Calculations on LuNiC$_{2}$ [Amm2, #38] with r2SCAN+SOC (remark: not checked against measurements; the lattice has imaginary phonons at 295 K in one or more functionals) yield a product ρλ of resistivity and mean free path (constant mean free path, along a) of 9.93 ×10⁻¹⁶ Ω m², a product ρλ of resistivity and mean free path (constant mean free path, along b) of 36.9 ×10⁻¹⁶ Ω m², a product ρλ of resistivity and mean free path (constant mean free path, along c) of 67.9 ×10⁻¹⁶ Ω m² and a product ρλ of resistivity and mean free path (constant mean free path, averaged over directions) of 21.1 ×10⁻¹⁶ Ω m². Calculations on wurtzite Al$_{0.67}$Sc$_{0.33}$N co-doped with Zn (4.17% of cation sites) and Hf (4.17% of cation sites) (stress-free, one quasi-random Al28Sc16Hf2Zn2N48 cell, single domain) with r2SCAN+rVV10 (remark: not checked against measurements) yield a piezoelectric constant e33 of 2.70 C/m², a piezoelectric constant e31 of -0.74 C/m², a piezoelectric constant e15 of -0.24 C/m² and a piezoelectric constant e31,f of a clamped film of -2.66 C/m². With DFT-r2SCAN, we obtain for B at a vacancy trap on the Al sublattice of Ti$_{2}$AlC [P6$_{3}$/mmc, #194] (B next to 4 Al and 4 Ti) a Bader charge of B of -1.70 e and a Bader volume of B of 21.6 Å³. Calculations on AlCl overlayer on Ru(0001) (1.02 nm² cell) with rev-vdW-DF2 (remark: at best metastable in rev-vdW-DF2) yield a work function (11.8 per nm²) of 5.38 eV and a mean Bader charge per adsorbate (11.8 per nm²) of 1.05 e. Calculations on one He atom on free-standing pristine monolayer InSe (at the transition state for passing through) with r2SCAN+rVV10 yield a harmonic wavenumber of the guest with the sheet held still (highest mode) of 611 cm-1, a harmonic wavenumber of the guest with the sheet held still (2nd highest mode) of 604 cm-1 and an imaginary wavenumber along the path with the sheet held still of 274 cm-1. With PBEsol at r2SCAN's lattice, we obtain for a substitutional sulfur impurity next to a substitutional nitrogen impurity (S$_{\mathrm{Si}}$–N$_{\mathrm{Si}}$) in silicon-I (charge +1, C3v symmetry, local vibrational mode: the only one, 2-fold degenerate) a harmonic wavenumber (64-site cell, one k-point) of 684 cm-1. Calculations on a Ga atom (bonded to 5 O; 2.60 Å from the defect) at interstitial H (charge +1; as a hydroxyl; nearest metals Ga at 2.4 Å, Ga at 2.6 Å, Ga at 2.6 Å, Ga at 3.1 Å and Ga at 3.4 Å) in a-Ga$_{2}$O$_{3}$ with DFT-r2SCAN (remark: such values missed their lab check; a learned potential made the glass; includes a lasting rearrangement of the glass) yield a quadrupole coupling C_Q of ⁷¹Ga of -21.1 MHz and a field-gradient asymmetry η of 0.44. With B3LYP-D4/C-PCM, we obtain for the aqueous cleavage of the Si-Si bond of Si(SiH3)(CH3)(OH)-SiH3 (a cluster model of silicon with carbon) by HF (3 further explicit waters, etchant at 1 mol/L, associative path) (remark: this method missed its lab check) a Gibbs energy rise at 25 °C (between the two points that set ωB97M-V's barrier) of 102.0 kJ/mol. With DFT-PBEsol, we obtain for the band of the bend of OH bonded to Si (the lower in wavenumber of 2 such; one mode per cell) at the reacting site after the step O-HfCl3* + H2O → O-HfCl2(OH)* + HCl (earlier: HfCl4 binds at O-H and loses Cl as HCl) on low-cristobalite SiO$_{2}$(101) (single-silanol coverage: 4.9 nm⁻²) (1.6 nm² cell) (remark: such values missed their lab check in r2SCAN+rVV10; the product may have lower forms; less sure, as it couples to atoms that were held) a harmonic wavenumber of 867 cm-1. With LAK on r2SCAN geometries, we obtain for an O atom (of a hydroxyl; neighbours Ga at 1.85 Å (which has 4 O), Zn at 2.00 Å (3 O); H at 0.983 Å; 0.98 Å from the defect) at interstitial H (charge -1; as a hydroxyl; nearest metals Ga at 2.5 Å, Zn at 2.5 Å, Ga at 2.6 Å, In at 3.0 Å and Zn at 3.4 Å) in amorphous In-Ga-Zn-O (In:Ga:Zn = 1:3:2) (remark: such values missed their lab check; a learned potential made the glass; metals trap two of the electrons, and in HSE06 such forms are almost never as stable as charge +1) a quadrupole coupling C_Q of ¹⁷O of -6.22 MHz and a field-gradient asymmetry η of 0.78. Calculations on the reaction N-H* + Hf(MeCp)2Me(OMe) → N-Hf(MeCp)2(OMe)* + CH4 (Hf(MeCp)2Me(OMe) = methoxo(methyl)bis(methylcyclopentadienyl)hafnium) at a full inhibitor layer of acetylacetone (enol) (bound by Hacac + NH2* → C5H7O2* + NH3; 3.4 per nm²) on a-Si$_{3}$N$_{4}$ with 4.3 NH$_{2}$/nm² and 4.3 NH/nm² (1.16 nm² cell) with rev-vdW-DF2//r2SCAN+rVV10 (remark: not checked against measurements; from a constrained structure, not a true saddle; its edge-sharing tetrahedra may be unusually reactive; one patch of a glass that a learned potential made; the slab has a lower form) yield a transition-state energy (relative to the separated reactants) of 7.18 eV, an activation barrier (from the adsorbed state) of 7.90 eV and a shift of the transition-state energy by the inhibitor (inhibited less uninhibited surface, each at its best site) of 7.00 eV. With rev-vdW-DF2, we obtain for the bond scission of adsorbed HCO that gives CO* and H* on iridium (211) (remark: not checked against measurements) a reaction energy (each species adsorbed separately) of -1.12 eV. Calculations on the gas-phase reaction ZnH(NHtBu) → Zn + tBuNH2 with CCSD(T)//PBE0-D3(BJ) (remark: not checked against measurements) yield a reaction enthalpy at 298 K of 18.9 kJ/mol. With RPBE//rev-vdW-DF2, we obtain for CH$_{3}$CH* on Al/Rh-terminated RhAl(110) (remark: the same calculation in rev-vdW-DF2 missed its lab check) a formation energy (against CH4(g) and H2(g)) of 2.56 eV. Calculations on a Si atom (in ClH2Si; bonded to 2 H and Cl, and to O of the surface) of reacted SiH2Cl2 (split into ClH2Si (on O) and Cl (on Mo)) on Mo(110) with half a monolayer of O adsorbed at three-fold hollows in a (2×1) pattern (coverage 0.89 per nm²) with RPBE ΔSCF on r2SCAN+rVV10 geometries (remark: its lab check passed, but had no case like this; other products may be lower) yield a core-level Si 2p3/2 binding energy (from the Fermi level, calibrated to one measured line) of 102.12 eV. With ωB97M(2) with measured sublimation enthalpies and rev-vdW-DF2's formation energy of the solid, we obtain for the reaction Co(acac)2(g) + 3 SiH2Cl2(g) → CoSi2(s) + CH3CHCHC(CH3)O(g) + CH3CCH(g) + SiCl2(g) + HCHO(g) + CO(g) + 4 HCl(g) + H2O(g) (acac: acetylacetonate) (remark: the same calculation in ωB97M-V missed its lab check) a reaction enthalpy at 298 K of 6.49 eV. Calculations on the elementary step cyclo[CH$_{2}$CH$_{2}$CH$_{2}$CH$_{2}$CH]* → cyclo[CH$_{2}$CH$_{2}$CH$_{2}$CHCH]* + H* on the Rh(111) surface with optB88-vdW//rev-vdW-DF2 (remark: the same calculation in rev-vdW-DF2 missed its lab check; the saddle is mainly another motion than the bond's breaking) yield an activation barrier from the adsorbed reactant of 0.28 eV. Calculations on a 3-layer stack of MoSi2N4 in AbBcBbA BcCaCcB CbBaBbC stacking (sites lettered from the bottom, anions in capitals) with DFT (LDA) (remark: not checked against measurements) yield a valence band maximum relative to the vacuum above of -5.407 eV and a conduction band minimum relative to the vacuum above of -3.813 eV. With DD-PBE0 on HSE06 geometries, we obtain for chlorine incorporated on the carbon sublattice (Cl$_{\mathrm{C}}$) in 4H-silicon carbide (4H polytype, charge 0, spin 1/2, on the hexagonal site of C, about Cs symmetry, nucleus: Si with 4 C at 1.89 to 1.90 Å and 1 Si at 2.64 Å, 2.64 Å from the atom with the most spin) (remark: the isotropic part lacks core polarization) an isotropic ²⁹Si hyperfine coupling a of -25.4 MHz and an axial ²⁹Si hyperfine coupling b (A∥ = a + 2b) of -1.16 MHz. With ωB97M-V//ωB97X-D3(BJ), we obtain for the gas-phase dissociative electron attachment e⁻ + TiMe4 → TiMe3 + CH3⁻ (remark: not checked against measurements) a thermochemical threshold energy at 0 K of 2.55 eV. With transition-state theory on rev-vdW-DF2//r2SCAN+rVV10, we obtain for the reaction Mo(NMe2)4 → C8H23MoN4* + H* (by C-H scission, on the surface's metal atoms; Mo(NMe2)4 = tetrakis(dimethylamido)molybdenum) at a full inhibitor layer of butanethiol (bound by BuSH → C4H9S* + ½ H2; 5.6 per nm²), less one molecule per cell, on TiN (100), bare (1.78 nm² cell, gas at 10 Pa) (remark: not checked against measurements; from a constrained structure, not a true saddle; its electronic state is in doubt; the final products' energy is unknown; the inhibitors move aside, over an unknown barrier; the reference layer relaxed to a lower form; with estimated vibrations) a log10 of the net rate per site in s⁻¹, ignoring competing reactions (150 °C) of -48.2, a log10 of the net rate per site in s⁻¹, ignoring competing reactions (250 °C) of -40.3 and a log10 of the net rate per site in s⁻¹, ignoring competing reactions (350 °C) of -34.9. With HSE06 on r2SCAN geometries, we obtain for an In atom (bonded to 6 O; 3.87 Å from the defect) at an O vacancy holding one H (charge -1; as H on metal; the missing O was bonded to 3 In and 1 Zn; nearest metals In at 1.7 Å, In at 2.0 Å, In at 2.3 Å, In at 3.5 Å and In at 3.9 Å) in amorphous In-Ga-Zn-O (In:Ga:Zn = 10:1:1) (remark: such values missed their lab check, which had only other elements; a learned potential made the glass; it may ionize in a larger cell; metals trap two of the electrons, and in HSE06 such forms are almost never as stable as charge +1) a quadrupole coupling C_Q of ¹¹⁵In of -245 MHz. With DFT-r2SCAN, we obtain for germanium (Ge) [Fd$\bar{3}$m, #227] (in tension along [210], other stresses relaxed) a stiffness of the softest long-wavelength acoustic wave (at 17.5% tensile strain) of 9.7 GPa. Calculations on Mo migration by the vacancy mechanism in Zr [P63/mmc] (on Zr's site, paired with a vacancy of Zr) with DFT-r2SCAN (remark: not checked against measurements) yield a solute-vacancy binding energy (positive if they attract) of 0.20 eV. Calculations on F substituting for Ni in an off-center position in dinickel silicide (Ni$_{2}$Si) [Pnma, #62] (the 4c Ni site whose nearest neighbor is Si at 2.32 Å) with RPBE + defect scattering theory (remark: not checked against measurements) yield a residual resistivity in the dilute limit (averaged over directions) of 20.5 μΩ cm per at.%. Calculations on an isolated [2$\bar{1}$$\bar{1}$0] wire in vacuum, 0.96 nm in diameter, of osmium (Os) [P6$_{3}$/mmc, #194] (14 atoms per repeat) with DFT-r2SCAN (remark: this method missed its lab check on elements' work functions; magnetic here, unlike the bulk, perhaps spuriously) yield a work function of 4.97 eV. With DFT-HSE06, we obtain for wurtzite AlN co-doped with B (16.7% of cation sites) and Lu (16.7% of cation sites) (stress-free, one quasi-random Al32B8Lu8N48 cell) (remark: the same calculation in r2SCAN+rVV10 missed its lab check) an electromechanical coupling kt² of 8.6 %. With r2SCAN+rVV10, we obtain for polar o-Hf$_{0.5}$Zr$_{0.5}$O$_{2}$ with 12.5% of the cations replaced by Sn (stress-free, one quasi-random Hf14Zr14Sn4O64 cell, uniform polarization reversal with the polar and spacer layers swapping roles) a volume per cation site (at the transition state) of 35.51 Å³ and a computed band gap (at the transition state) of 4.72 eV. With DFT-r2SCAN, we obtain for an In atom (bonded to 5 O; 3.45 Å from the defect) at interstitial H (charge -1; as H on metal; nearest metals Ga at 1.5 Å, Ga at 2.5 Å, Zn at 2.8 Å, Ga at 3.3 Å and Ga at 3.4 Å) in low-density a-InGaZnO$_{4}$ (ρ = 5.53 g/cm³) (remark: not checked against measurements; a learned potential made the glass; usually not the lowest form at this charge; includes a lasting rearrangement of the glass; without the cell's charged background, about 0.2 eV higher per unit of positive charge; with the core hole its sign may differ) an initial-state In 1s binding-energy shift (relative to its element's mean in the defect-free film) of -0.04 eV and an initial-state In 1s binding-energy shift (relative to the same atom without the defect) of 0.00 eV. Calculations on gadolinium incorporated on the tungsten sublattice (Gd$_{\mathrm{W}}$) in tungstenite (tungsten disulfide) [P6$_{3}$/mmc, #194] with r2SCAN+rVV10 yield a Bader charge of the Gd atom (defect charge -2) of 1.56 e and a Bader charge of the Gd atom (defect charge -3) of 1.53 e. Calculations on the reaction Mo((CH3)3CN)2(N(CH3)2)2(NH)* → Mo((CH3)3CN)2(N(CH3)2)(NH)* + N(CH3)2* on Mo/N-terminated β-Mo2N(001) with harmonic transition-state theory on optB88-vdW//rev-vdW-DF2 (remark: the same calculation in rev-vdW-DF2 missed its lab check on barriers; the program warned about an electronic state) yield a log10 of the backward rate constant in s⁻¹ (300 °C, per site at unit coverages) of -5.5. With HSE06-D3(BJ)//r2SCAN+rVV10, we obtain for the reaction Ru(tmm)(CO)3 → Ru(tmm)(CO)2* + CO (Ru(tmm)(CO)3 = tricarbonyl(trimethylenemethane)ruthenium) at a full inhibitor layer of acetic acid (bound by AcOH + OH* → C2H3O2* + H2O; 5.6 per nm²) on Cu$_{2}$O(100) with a bridging OH density of 5.6 nm⁻², as a model of the native oxide on Cu (1.43 nm² cell) (remark: not checked against measurements; a surface atom is drawn up, over an unknown barrier; from a constrained structure, not a true saddle; its electronic state is in doubt) a transition-state energy (relative to the separated reactants) of 5.39 eV, an activation barrier (from the adsorbed state) of 5.83 eV and a shift of the transition-state energy by the inhibitor (inhibited less uninhibited surface, each at its best site) of 4.37 eV.